Computed values

formula	system	theory	shortest interfacial W–Si bond, adsorbate W to surface Si [Å]	shortest W-W bond length at the adsorbate/surface interface [Å]	W-Cl bond length of the adsorbed species [Å]
WCl adsorbed on (112)-oriented, Si-terminated tetragonal WSi2 after predeposition of 12.1 Si atoms per nm²	simulation cell of 1.24 nm² in the surface plane	rev-vdW-DF2	2.48	3.17	2.42